Simulation summary

| crystal | space group | case | method | a [Å] | lattice parameter c [Å] | ⟨d⟩ from the doped site to its 4 NNs [Å] | ΔV/V (per-atom volumes) [%] |
|---|---|---|---|---|---|---|---|
| SnSi4C5 | I-4m2 | nitrogen-for-carbon substitution (site 1 of 3), substitution level 1/25 | DFT-PBE | 3.180 | 22.70 | 1.947 | -0.493 |